At the BSE on r2SCAN level, K3P [P63/mmc] (element: P) shows a depth of the P K edge's first peak under the conduction band by the Bethe-Salpeter equation of -0.7 eV and a linear dichroism of the P K edge of 0.110 Mb.